Si dangling bond (backed by two O and one Si) with added Cl near the interface of SiO2 on Si(110), 1.4 Å from interface 1 on the amorphous SiO$_2$ side by DFT-r2SCAN (remark: one site in one model; shallow levels aren't counted; a lower structure may be missing) => stable defect charge state q from VBM to CBM of Si 0.00 e